Task: estimate the r2SCAN+rVV10 result for C2H6 adsorbed on a free monolayer of WS2 (coverage 0.72 per nm², intact).
Answer: nearest nonbonded approach of adsorbate H to surface S 3.00 angstrom, largest adsorption-induced change in C-H bond length 0.002 angstrom and largest change in C-C bond length on adsorption -0.001 angstrom